DFT results

Q: What does LAK on r2SCAN geometries give for a Ga atom (bonded to 5 O at 1.82 to 2.11 Å) in amorphous indium gallium oxide with an atomic In:Ga ratio of 1:5 (quenched, defect-free, sample ID 5) (remark: such values missed their lab check; a learned potential made the glass; the sign means little, as η is near 1)?
A: The C_Q(⁷¹Ga) is -20.0 MHz.

Task: estimate the LAK on r2SCAN geometries result for a Ga atom (bonded to 5 O at 1.86 to 2.04 Å) in amorphous gallium zinc oxide with an atomic Ga:Zn ratio of 5:1 (quenched, defect-free, sample ID 3) (remark: such values missed their lab check; a learned potential made the glass).
Answer: C_Q(⁷¹Ga) 18.4 MHz